Calculated properties

We ran PBEsol on VWS4 (P-3m1) and found that its N(E) within ~0.4 eV of E_F is 0.279 states/eV per atom, its spin polarization near the Fermi level is -18.48 % and its max. atomic spin moment m_s is 0.851 μB. When a (0001) slab of Zn3Ti (roughly 8 angstroms thick) is calculated with HSE06, the N(E) within ~0.2 eV of E_F is 0.467 states/eV per atom. When L12 Pt3Ag (Pm-3m) is calculated with LDA+SOC, the N(E) within ~0.4 eV of E_F is 0.954 states/eV per atom. When VHf2S4Te2 (C2/m) is calculated with PBEsol+DMFT, the largest long-lived d-shell local moment in the paramagnetic state is 1.750 μB, the max. instantaneous d moment is 2.281 μB and the quasi-particle mass in units of the bare band mass is 2.955. We ran PBEsol on Mn2PdNi9 (P4/mmm) and found that its N(E) within ~0.4 eV of E_F is 1.314 states/eV per atom, its spin polarization near the Fermi level is -14.48 %, its arithmetic mean of the Voigt and Reuss shear moduli is 98.36 GPa, its VRH-averaged elastic modulus E is 254.0 GPa, its elastic stiffness coefficient c11 is 280.0 GPa and its elastic stiffness coefficient c12 is 170.1 GPa. When a neutral Ru_Ga center (11-fold site) in Ga5RuHf (P4/mmm) (pure-element reservoirs, 28-atom supercell) is calculated with mBEEF (remark: doubtful: it includes the strain energy of another functional's geometry), the defect formation enthalpy ΔH_f is 0.7 eV. When the Ga2Ag3Au8 (1 1 0) surface (Cmmm) (film thickness 13.9 Å) is calculated with PBEsol, the N(E) within ~0.2 eV of E_F is 0.262 states/eV per atom. When a Zn_Al center (site 3 of 3) in Al3Ga2BAs6 (Cm) (1/18 substitution) is calculated with r²SCAN, the unit-cell edge length a is 20.32 Å, the unit-cell parameter b is 3.890 Å, the unit-cell parameter c is 6.816 Å, the doped-site bond distance d_avg, averaged over the 4 nearest neighbours is 2.461 Å and the relative change in mean atomic volume is -0.167 %. When Sn4In6Pd5AgCu8 (Pm) is calculated with PET-OMAD-S (machine-learned potential), the average volume per atom is 19 Å^3/atom. We ran rMGGAC on the MgLiH3 (11-20) surface (R-3) (film thickness 5.0 Å) and found that its E_vac − E_CBM is 1.8 eV. We ran M06-SX on a Sb_As center in Al3BP3As (Pmm2) (1/4 substitution) and found that its calculated maximum gap around the Fermi energy is 1.118 eV and its calculated E_LUMO − E_HOMO is 1.118 eV. When the Hg2CdS2Se (0 1 0) surface (Cmc2_1) (film thickness 10.9 Å) is calculated with r²SCAN, the calculated E_g^dir is 1.015 eV. When a Mn_Nb center (12-fold site) in Nb3B2 (P4/mbm) (doped with 4.17% manganese) is calculated with PBEsol, the N(E) within ~0.4 eV of E_F is 0.338 states/eV per atom. We ran r²SCAN+rVV10 on the ordered Hg0.5Zn0.5Te (1 1 0) surface (I-42d) (film thickness 6.7 Å) and found that its E_vac − E_CBM is 3.7 eV. We ran r²SCAN+SOC on WRh3 (P63/mmc) and found that its N(E) within ~0.4 eV of E_F is 0.689 states/eV per atom. We ran r²SCAN on ZrCuGeAs (P4/nmm) and found that its N(E) within ~0.4 eV of E_F is 0.174 states/eV per atom. We ran HSE06 on a Cl_S center (next to 3 W) in a sheet of SnW2TaS8 (1/32 substitution) (remark: doubtful) and found that its WF is 6.1 eV. When a neutral V_Si center (next to 2 Ge, 3 Mo, 3 Si and 2 Ta) in MoTa2Ge2Si4 (C2) (pure-element reservoirs, 27-atom supercell) is calculated with LAK (remark: doubtful: it includes the strain energy of another functional's geometry), the defect formation enthalpy ΔH_f is 1.0 eV. When a Bi_Cu center in HgCu2SiSe4 (Pmn2_1) (1/8 substitution) is calculated with OFR2 (remark: doubtful: it includes the strain energy of another functional's geometry), the substitution energy is 1.9 eV. We ran AM05 on a Se_P center in MgSr3P (Pm-3m) (1/8 substitution) (remark: doubtful: it includes the strain energy of another functional's geometry) and found that its substitution energy is -1.2 eV. When CaAg2GeSi (I4mm) is calculated with SevenNet-l3i5 (machine-learned potential), the elastic stiffness coefficient c44 is 23.93 GPa, the ν (Hill average) is 0.353, the speed of sound (longitudinal, polycrystalline) is 4.154 km/s, the transverse sound velocity v_t of the polycrystalline aggregate is 1.980 km/s and the θ_D from elastic constants is 243.6 K. When CdMgSSe (Pmc2_1) is calculated with HSE06, the calculated E_g^dir is 2.822 eV. We ran r²SCAN on a neutral V_Nb center (next to 4 Al, 6 Nb and 4 W) in AlW4Nb5 (P4/mmm) (cell size N_atoms = 40) and found that its average outward displacement of the defect's nearest neighbors is -0.053 Å and its maximum host-atom displacement is 0.188 Å. We ran MS-PBEl on a nanosheet of SiTe (P-3m1) (4-layer) and found that its WF is 3.7 eV. We ran HISS on the (010) surface of Zn5SSe2Te2 (Cm) (4.1 Å film) and found that its E_vac − E_CBM is 2.8 eV. When a Re_Si center in tetragonal SiS2 (1/8 substitution) is calculated with PBEsol, the onset energy of strong light absorption (abs. coeff. 10/μm) is 2.448 eV, the R at 589 nm is 25.81 %, the index of refraction n for 589 nm light is 3.062, the Im(ñ) at 589 nm is 0.099, the index of refraction n for 193 nm light is 2.288 and the Im(ñ) at 193 nm is 1.970. We ran r²SCAN+D3(BJ) on a neutral V_Se center (site 6 of 7) in Ga6In2Se7S (P3m1) (cell size N_atoms = 48) and found that its average outward displacement of the defect's nearest neighbors is -0.350 Å and its maximum host-atom displacement is 0.351 Å. When the ZnCuPd3 (0 1 0) surface (Cmcm) (film thickness 8.3 Å) is calculated with HSE06, the WF is 4.9 eV. We ran HSE06 on AuNa3K2O4 (C2/m) and found that its calculated maximum gap around the Fermi energy is 3.226 eV and its calculated E_LUMO − E_HOMO is 3.226 eV. We ran PBEsol on Pt6Rh2Ru (C2/m) and found that its average volume per atom is 15 Å^3/atom. When the InGeO3 (10-10) surface (P-31m) (film thickness 18.5 Å) is calculated with r²SCAN-L, the E_vac − E_CBM is 4.0 eV. We ran TASK on perovskite TaKO3 and found that its median optical transition energy is 8.165 eV.